Fe$_{4}$NaSb$_{12}$ skutterudite / PBE / formation energy -0.08 eV/atom
Al$_{3}$Ni$_{4}$Zn (space group P4/mmm, tetragonal) / PET-OMat-S (machine-learned potential) / formation energy -0.56 eV/atom
PtNiGeSi (space group Pm) / PET-OMat-S (machine-learned potential) / formation energy -0.47 eV/atom
InSb (space group Immm, orthorhombic) / LDA (remark: doubtful: it includes the strain energy of another functional's geometry) / formation energy -0.01 eV/atom; vs experiment: InSb (F-43m): formation enthalpy -30.5 kJ/mol (298.15 K)
MnOsSn (space group P63/mmc) / SevenNet-0 (machine-learned potential) / formation energy 0.25 eV/atom
Co$_{4}$Mn$_{3}$P$_{4}$W (space group Pm, monoclinic) / PBE / formation energy -0.60 eV/atom
CaFe$_{2}$O$_{4}$ (space group Pnma, orthorhombic) / PBE+U / formation energy -2.21 eV/atom; vs experiment: formation enthalpy -1476.5 kJ/mol (298 K)
MoSeTe (space group P6$_{3}$mc, hexagonal) / r2SCAN+rVV10 / formation energy -0.50 eV/atom
Ge$_{5}$Pt$_{4}$Si (space group Imm2, orthorhombic) / LAK (remark: doubtful: it includes the strain energy of another functional's geometry) / formation energy -0.10 eV/atom
TiMoGe (space group R3m) / PBE / formation energy 0.05 eV/atom
AsGaInP (space group P3m1, trigonal) / SevenNet-0 (machine-learned potential) / formation energy -0.29 eV/atom
SbTe$_{4}$V, isolated sheet / PET-OMat-S (machine-learned potential) / formation energy -0.16 eV/atom
Hf$_{2}$S$_{5}$Se$_{3}$W$_{2}$ (space group P3m1, trigonal) / PBE+D3(BJ) / formation energy -0.97 eV/atom
Ag$_{2}$AuMg (space group Fm-3m, cubic) / r2SCAN / formation energy -0.21 eV/atom
AsGa$_{2}$N$_{3}$Sb$_{2}$ (space group Cm, monoclinic) / PBEsol (remark: doubtful: it includes the strain energy of another functional's geometry) / formation energy 0.12 eV/atom
MoO$_{6}$W (space group C2/m, monoclinic) / PBEsol (remark: doubtful: it includes the strain energy of another functional's geometry) / formation energy -2.01 eV/atom